Simulation summary

With r2SCAN with HSE06 band edges + a polaron self-interaction correction, we obtain for Tiᵢ in rhombohedral ZnInGaO₄ [R3m] (remark: a lower state may be missing; an unsure finite-size correction; the guest may have taken a host atom's site; such peaks were too low in GaN) a PL peak position for radiative hole capture by the +3 charge state of 1.02 eV.